Simulation summary

crystal	system	method	remark	z coordinate relative to the sheet's mid-plane [Å]	Ta Bader charge [e]	site-projected moment of Ta (Hirshfeld scheme) [μB]	net spin moment [μB]	closest Ta–N distance [Å]	closest Ta–B distance [Å]
one Ta atom on free-standing monolayer h-BN with a Stone-Wales defect	at its deepest site	r²SCAN+rVV10	the atom heals the defect	2.29	0.28	4.18	5	2.29	2.70